c-silicon, nearest-neighbor Te_Si–Nᵢ pair, charge +1, atom: Te with 4 Si at 2.56 to 2.99 Å, part of the defect by r2SCAN ΔSCF (remark: such values missed their lab check, which had only other elements; one k-point can split like atoms by about 0.3 eV) => core-level Te 3d binding-energy shift (relative to Te on Si's site at charge +2) -0.93 eV, initial-state part of the Te 3d shift (relative to Te on Si's site at charge +2) -1.00 eV, final-state (screening) part of the Te 3d shift (relative to Te on Si's site at charge +2) 0.07 eV